DFT results

RPBE on rescaled r2SCAN geometries gives hafnium nitride (HfN) (space group Fm-3m, no. 225) (remark: not checked against measurements) a bulk ballistic conductance per unit area along [111] at 300 K of 1.16 ×10¹⁵ S/m².